monoclinic HfO2 in P21/c, W on Hf's site next to Y on Hf's site, charge -1, spin 1, about C1 symmetry, nucleus: Hf with 7 O at 2.05 to 2.25 Å, 3.41 Å from the atom with the most spin by PBEsol on HSE06 geometries (remark: hardly checked against measurements for such a metal; the isotropic part lacks core polarization) => Hf-177 isotropic HFCC 9.81 MHz, dipolar ¹⁷⁷Hf hyperfine coupling constant T (A∥ = a_iso + 2T) -0.27 MHz
gaseous Fe(CO)4(CNMe), name: tetracarbonyl(methyl isocyanide)iron by binary-encounter-Bethe (BEB) theory on G0W0 levels//ωB97X-D3(BJ) (remark: not checked against measurements) => total ionization cross section at an incident electron energy of 50 eV 20.0 Å², total ionization cross section at an incident electron energy of 70 eV 22.3 Å², total ionization cross section at an incident electron energy of 100 eV 22.8 Å², total ionization cross section at an incident electron energy of 200 eV 19.7 Å², total ionization cross section at an incident electron energy of 500 eV 12.4 Å², total ionization cross section at an incident electron energy of 1000 eV 7.76 Å²
the reaction CH3OH* → CH3O* + H* on Mo(321) precovered with 1.8 acac per nm², 1.67 nm² cell, acac: acetylacetonate by harmonic transition-state theory on optB88-vdW//rev-vdW-DF2 (remark: the same calculation in rev-vdW-DF2 missed its lab check on clean surfaces' barriers; the layer has a lower arrangement that the search missed; any barrier to entering the layer is left out) => log10 of the reactive sticking probability at 300 °C, assuming no blocking by the layer 0.0
an O vacancy with added 2 H near the interface of amorphous Al2O3 on β-Ga2O3(-201), 3.1 Å into the amorphous Al2O3 from interface 1 by TASK (remark: one site in one model; one charge is only metastable; its depth differs with its charge; the same calculation in HSE06 missed its lab check) => (+3/+2) CTL referenced to the VBM of β-Ga₂O₃ -0.48 eV
monoclinic ZrO2 in P21/c, F on O's site next to N on O's site, charge +1, spin 1/2, on the O site with 3 Zr at a mean 2.09 Å and the O site with 3 Zr at a mean 2.09 Å, about C1 symmetry, nucleus: Zr with 6 O at 2.06 to 2.30 Å and 1 N at 2.15 Å, 2.15 Å from the atom with the most spin by r2SCAN on HSE06 geometries (remark: this charge is never the stable one; the isotropic part lacks core polarization; in a test radical the isotropic part was over 25% off the all-electron value) => b(⁹¹Zr) (axial hf coupling, A∥ = a + 2b) -1.70 MHz
Ru (ruthenium) in P6₃/mmc, No. 194, free-standing (112̄0) nanofilm (thickness 0.68 nm), slab of 5 atomic layers, ordered O adlayer (5 atoms/nm²) on the top surface, 300 K, transport along [0001] by RPBE on rescaled r2SCAN geometries (remark: not checked against measurements; functionals differ widely on its moments) => ballistic conductance per unit width G/W 7.66 G₀/nm, ballistic conductance per unit cross-sectional area 0.868 ×10¹⁵ S/m², ballistic conductance per unit area normalised by its bulk value 0.526, conductivity normalised by its bulk value at the same constant τ 0.191, majority-spin fraction of the ballistic conductance 51 %, ballistic conductance ratio G/G_clean (same crystallographic direction) 0.645
gaseous La(CF3)2, name: bis(trifluoromethyl)lanthanum by binary-encounter-Bethe (BEB) theory on G0W0 levels//ωB97X-D3(BJ) (remark: not checked against measurements) => total ionization cross section at an incident electron energy of 50 eV 14.1 Å², total ionization cross section at an incident electron energy of 70 eV 15.8 Å², total ionization cross section at an incident electron energy of 100 eV 16.3 Å², total ionization cross section at an incident electron energy of 200 eV 14.3 Å², total ionization cross section at an incident electron energy of 500 eV 9.12 Å², total ionization cross section at an incident electron energy of 1000 eV 5.74 Å²
atomic Al adsorbed on Al-terminated γ-TiAl(110) precovered with 17.5 Al per nm², simulation cell of 1.37 nm² in the surface plane by RPBE//rev-vdW-DF2 (remark: the same calculation in rev-vdW-DF2 missed its lab check on clean surfaces) => E_form relative to bulk Al 0.17 eV, change in E_ads with respect to the pristine surface (positive = less strongly bound) -0.13 eV
β-Si3N4(0001) with 6.0 NH2 and 6.0 NH per nm², Cl atom (in Cl2H3N2Si; bonded to Si; one of 2 alike) of the adsorbed product of the step N-SiCl3* + N2H4 → N-SiCl2(NHNH2)* + HCl (earlier: SiCl4 binds at N-H and loses Cl as HCl), coverage 0.67 per nm² by HSE06 ΔSCF on r2SCAN+rVV10 geometries (remark: not checked against measurements; the product may have lower forms) => Cl 2p3/2 binding energy minus that of Cl bonded to Si in gaseous SiCl₄ -2.51 eV
bare Pnma-NiSi(010) (shortest cell edge along b), adsorbed MgCp2 (with a ligand detached from its metal), coverage = 0.89/nm2 by r2SCAN on r2SCAN+rVV10 geometries (remark: the thin slab distorts; the surface is metastable, as it has a lower form; partly dissociated, with a bond stretched by over 18%; at best metastable, as a reacted form is lower) => work function after adsorption 4.18 eV
Si(100)-(2×1), with one Br on each dimer atom, one impact of a neutral 25 eV He atom, incident along the normal, aimed at a point 0.1 Å from the highest Si atom, on a line that passes 0.77 Å from Br 2.1 Å above the top and 0.10 Å from Si at the top, slab at 0 K, depths below the host's highest atom, negative above it by r2SCAN molecular dynamics (remark: the slab is thin for this impact; one trajectory, not a mean) => depth coordinate of the projectile at time 11.2 fs -2.28 Å, depth coordinate of the projectile at time 13.3 fs -2.05 Å, depth coordinate of the projectile at time 35.7 fs 1.44 Å, depth coordinate of the projectile at time 57.4 fs 5.42 Å, depth coordinate of the projectile at time 82.3 fs 9.89 Å, depth coordinate of the projectile at time 103.3 fs 14.65 Å
ZB gallium arsenide, C–vacancy complex (C_As–V_As), N↑ − N↓ equivalent to 1 μB at q = +1 and 0 μB at q = 0 by HISS (remark: one charge is never the lowest (negative U); other motions may carry the capture; one vibration describes it poorly; from an extrapolated curve; such barriers missed their lab check, and real ones can be far lower) => Marcus-theory energy barrier to electron capture, initial charge +1 0.10 eV
gas-phase reaction Cu(hfac) → Cu + hfac, hfac: hexafluoroacetylacetonato by CCSD(T)//PBE0-D3(BJ) (remark: not checked against measurements; the program warned about an electronic state) => DH_298 (bond dissociation enthalpy) 388.1 kJ mol⁻¹
amorphous Ga2O3, O atom (bonded to 3 Ga at 1.85 to 1.89 Å), defect-free, quenched sample 5 by r²SCAN (remark: such values missed their lab check; a learned potential made the glass) => ¹⁷O quadrupole coupling C_Q (eQV_zz/h) 5.60 MHz, EFG tensor asymmetry 0.25
α-AlF₃(011̄2) plus one AlF₃ unit, reaction Al(DME)* + 3 F* → AlF3(DME)(g) (DME = 1,2-dimethoxyethane) at the added Al atom (originally bonded to 5 F), lateral cell area of 1.92 nm² by rev-vdW-DF2//r2SCAN+rVV10 (remark: not checked against measurements; a state may be metastable) => energy to desorb the etch product 3.29 eV
non-crystalline In-Zn oxide of metal composition In:Zn = 2:1, O atom (bonded to 1 In and 3 Zn at 1.95 to 2.19 Å), quenched structure 3, no defects by r²SCAN (remark: such values missed their lab check; a learned potential made the glass) => ¹⁷O quadrupole coupling C_Q (eQV_zz/h) -0.85 MHz, EFG tensor asymmetry 0.81
reaction of Si(NH₂)₂(OH)-NH₂ (cluster model of silicon nitride) with HO₂⁻ in water that cleaves the Si-N bond of the cluster while leaving the O-O bond of HO₂⁻ intact, 3 additional explicit water molecules, 1 M etchant, associative pathway, not the lowest path found by ωB97M-V/C-PCM//B3LYP-D4 (remark: this method missed its lab check; ωB97M-V's Si-N barriers are far below those from measured etch rates) => effective activation Gibbs energy at 25 °C (maximum rise above the lowest preceding minimum, reactants included) 41.7 kJ mol⁻¹
unmodified RuO₂ (110) surface, ordered monolayer of the phosphonic acid C6H7O3P (R-PO(OH)2 → RPO3H* + H*, R = phenyl, H* on a surface anion), 3.4 × 10¹⁴ molecules/cm², 2 per cell by BEEF-vdW on rev-vdW-DF2 geometries (remark: not checked against measurements; r2SCAN+rVV10's magnetism here may be an artefact) => substrate workfunction (WF) before SAM deposition 5.79 eV
Al₂O₃/Al₀.₂₅Ga₀.₇₅N(0001), N dangling bond (backed by two Ga and one Al) with O in place of the N (charge 0; 1.2 Å into the Al0.25Ga0.75N from the interface at the N face (000-1) of Al0.25Ga0.75N; nearest its centre are O at 0.0 Å, Al at 1.8 Å and Ga at 1.9 Å) in a stack by PBEsol on HSE06 geometries (remark: atoms' shifts narrowly missed their lab check; one small model of the interface; the glass has partly ordered) => initial-state contribution to the defect-induced N 1s binding-energy shift ΔE_B, averaged over 3 atoms at a distance of 3.2 Å from the defect center 0.10 eV, N 1s ΔBE due to the defect (initial state, single atom, r = 3.3 Å from the defect centre) 0.09 eV, initial-state contribution to the defect-induced O 1s binding-energy shift ΔE_B, averaged over 2 atoms at a distance of 3.3 Å from the defect center -0.11 eV, O 1s ΔBE due to the defect (initial state, single atom, r = 3.6 Å from the defect centre) -0.07 eV
interstitial O near the interface of orthorhombic Hf0.5Zr0.5O2(100) on amorphous Al2O3, 4.4 Å into the amorphous Al2O3 from interface 1, bonded to 3 Al at charge 0, bonded to 3 Al at charge -2 by TASK (remark: one site in one model; a metastable level in HSE06; the defect moves or rebonds away from this site; a charge may be bound only by the small cell; its depth differs with its charge; the same calculation in HSE06 missed its lab check) => ε(0/-1) − E_VBM (orthorhombic Hf₀.₅Zr₀.₅O₂) 2.12 eV
free-standing rutile (P42/mnm) GeO₂(110) slab with 4 cation layers, 2×1 cell (36 Å²), 1 O on each side, each exchanged for 2 F by r2SCAN+rVV10 (remark: not checked against measurements; the k-mesh can miss a band edge) => ionisation energy I (mean of top and bottom faces) 9.04 eV, χ (mean of both faces) 6.50 eV, calculated band-gap energy (counting any surface states) 2.55 eV
zinc blende cadmium telluride in F4̄3m, No. 216, interstitial Te, N↑ − N↓ equivalent to 1 μB at q = +1 and 0 μB at q = 0 by r²SCAN (remark: such values missed their lab check) => photoluminescence linewidth at 0 K for recombination of a conduction-band electron with the defect in charge state +1 0.10 eV
amorphous 2:1:3 indium-gallium-zinc oxide, O atom (bonded to 2 In and 2 Zn; 3.86 Å from the defect) at two interstitial H from a split H2 (charge 0; as one H on metal and a hydroxyl; the metals nearest to either H are Zn at 1.7 Å, Zn at 1.8 Å, Zn at 2.2 Å, In at 2.6 Å and In at 2.8 Å) by r²SCAN (remark: such values missed their lab check; a learned potential made the glass) => ¹⁷O quadrupole coupling C_Q (eQV_zz/h) -2.12 MHz, EFG tensor asymmetry 0.79
non-crystalline In-Ga oxide of metal composition In:Ga = 3:1, In atom (bonded to 6 O; 3.59 Å from the defect) at an O vacancy (charge +2; the missing O was bonded to 3 In; nearest metals In at 2.5 Å, In at 2.6 Å, In at 2.9 Å, Ga at 3.1 Å and In at 3.2 Å) by r²SCAN (remark: such values missed their lab check, which had only other elements; a learned potential made the glass; includes a lasting rearrangement of the glass) => ¹¹⁵In NQCC (C_Q) -138 MHz, EFG tensor asymmetry 0.27